First-principles data

- La3Co2Ga2 (Pbcm): GGA-PBE largest single-site spin moment (m_max) 0.000 μB
- KFeRuF6 (Imma): PBE+U largest single-site spin moment (m_max) 3.790 μB
- SnVS4 (P3m1), -0.75% biaxial strain in the (0001) plane: DFT-LDA largest single-site spin moment (m_max) 1.102 μB
- VTi3O8 (Cmmm), +2.4% biaxial strain in the (001) plane, other dimensions held: GGA-PBEsol largest single-site spin moment (m_max) 0.831 μB, average of the two in-plane principal stresses (tension taken as positive) 9.940 GPa
- VTiO4 (Pmn2_1): GGA-PBE largest single-site spin moment (m_max) 0.715 μB, structural energy difference relative to the I-4m2 form -2.83 meV/atom
- MgP2Cr2O10 (P1), on the lattice of MgP2Mo2O10: GGA-PBE largest single-site spin moment (m_max) 2.283 μB
- MnCdTe2 (Cm), +1.5% uniaxial strain along [010], other dimensions held: PW91 largest single-site spin moment (m_max) 4.104 μB
- HgMn11O16 (C2): PBE+U largest single-site spin moment (m_max) 4.570 μB
- CrVCl6, two-dimensional crystal, +1% uniaxial strain in its plane, at right angles to a shortest lattice vector, other dimensions held: HSE largest single-site spin moment (m_max) 2.953 μB
- VAl3O6 (R3), +2% biaxial strain in the (0001) plane, other dimensions held: GGA-PBE largest single-site spin moment (m_max) 1.836 μB, average of the two in-plane principal stresses (tension taken as positive) 10.38 GPa
- NiCr3B2C (Cmcm): GGA-PBE largest single-site spin moment (m_max) 0.000 μB
- FeCaSi2O6 (C2/c), spins alternating (001) planes: r²SCAN largest single-site spin moment (m_max) 3.647 μB
- Ca6VCo3O12 (C2): PBE+U largest single-site spin moment (m_max) 2.670 μB
- MnFePtCo5 (Pmmm), -3.6% uniaxial strain along [001], other dimensions held: GGA-PBEsol largest single-site spin moment (m_max) 2.473 μB, uniaxial stress σ (positive in tension) -13.48 GPa
- SbFeO3 (R3c), spins ferromagnetic: PBE+U largest single-site spin moment (m_max) 4.167 μB
- CoY6Br10 (P-1), -3% uniaxial strain along [100], other dimensions held: GGA-PBEsol largest single-site spin moment (m_max) 0.128 μB, elastic strain energy 4.232 meV/atom, uniaxial stress σ (positive in tension) -1.446 GPa